We ran DFT-r2SCAN on amorphous germanium-arsenic-antimony-selenium (5 at.% Ge, 14 at.% As, 28 at.% Sb and 53 at.% Se) (remark: a learned potential made the glass) and found that its DC dielectric constant is 19.834.

When amorphous germanium-arsenic-tellurium-selenium (28 at.% Ge, 29 at.% As, 23 at.% Te and 20 at.% Se) is calculated with DFT-r2SCAN (remark: a learned potential made the glass), the DC dielectric constant is 17.360.

When amorphous germanium-arsenic-selenium (5 at.% Ge, 23 at.% As and 72 at.% Se) is calculated with DFT-r2SCAN (remark: a learned potential made the glass), the DC dielectric constant is 9.388.

We ran DFT-r2SCAN on a-IGTO (In:Sn:Ga = 60:35:5) (remark: a learned potential made the glass) and found that its DC dielectric constant is 15.509.

We ran DFT-r2SCAN on a-Ta-Ti-O (cation ratio Ta:Ti = 75:25) (remark: a learned potential made the glass) and found that its DC dielectric constant is 22.512.